Calculated properties

compound & symmetry & functional & remark & energy of mixing from GeSi3 and CSi3 in the C2/m structure [meV/atom] \\
\hline
GeCSi6 & Cm, No. 8 & SCAN & doubtful: it includes the strain energy of another functional's geometry & -7.640 \\